Simulation summary

| Formula | Symmetry | Functional | Result |
|---|---|---|---|
| ZrRh2Cu | P4/mmm | r2SCAN | lattice constant a 4.021 Å; lattice constant c 3.651 Å; density 10.14 g/cm³; mean distance to the nearest neighbour 2.716 Å |
| Na2Li4PSb | Pmm2 | HSE06 | formation energy -0.61 eV per atom |